NbN (space group Fm-3m), in tension along [211], other stresses relaxed
functional: r2SCAN
remark: in r2SCAN the structure is unstable, or nearly so, even before it's strained
separation of the niobium–nitrogen neighbours most extended by the load at 26.2% applied tensile strain: 2.556 Å
separation of the niobium–nitrogen neighbours most extended by the load at 27.5% applied tensile strain: 2.593 Å